- an N vacancy with added H near the interface of SiO2 on the polar faces of GaN, 1.3 Å into the GaN from interface 1, the Ga face, (0001), of GaN against SiO2: r2SCAN meta-GGA (remark: one site in one model; the defect moves or rebonds away from this site; includes a wider rearrangement of the stack; an unsure charge correction; its depth differs with its charge; not checked against measurements) H trapping energy relative to the H interstitial 4.8 Å into GaN (positive = bound), EF at the gap center of GaN 0.83 eV